First-principles data

[r2SCAN] SrYO(BO3) (Pnma), at 600 K: percentage ratio of third-order to harmonic forces under classical thermal sampling = 19, 4ph percentage of the scattering rate of heat-carrying modes = 22, wave-like tunneling share of κ_L in percent = 25
[r2SCAN+U] MnCrTiP3O12 (#161), temperature: 600 K: percentage ratio of third-order to harmonic forces under classical thermal sampling = 18, 4ph percentage of the scattering rate of heat-carrying modes = 27, wave-like tunneling share of κ_L in percent = 50